We ran DFT (r2SCAN) on LaYIr₄Si₄ [P4/mmm] and found that its imaginary part of the interband dielectric function at 3 eV is 12 and its imaginary part of the interband dielectric function at 5 eV is 10.
When K₃CrS₃ [C2/m] is calculated with hybrid DFT (HSE06), the calculated minimum vertical gap between the valence and conduction bands is 1.19 eV.